{"compound": "Ca6AuAg", "space_group": "I4/mmm", "system": "V(Ca)^{0} center (13-fold site), 32-atom cell, chemical potentials of the pure elements", "method": "r2SCAN+SOC", "remark": "doubtful: it includes the strain energy of another functional's geometry", "defect formation enthalpy ΔHf [eV]": 1.42}
{"compound": "InAl6P4As3", "space_group": "R3m", "system": "neutral P vacancy (site 1 of 4), 42-atom cell, from the pure elements", "method": "N12", "remark": "doubtful: it includes the strain energy of another functional's geometry", "defect formation enthalpy ΔHf [eV]": 4.49}